compound	space group	case	method	average bond length at the dopant site (6 nearest neighbors) [Å]	atomic volume change ΔΩ/Ω0 [%]
Cs2MgZnF6	Fm-3m	Cu substituting for Zn, 1 in 4	r2SCAN	2.121	0.686
NaCl-type AgI	-	S_I, 6.25% S-doped	PBEsol	2.566	-1.502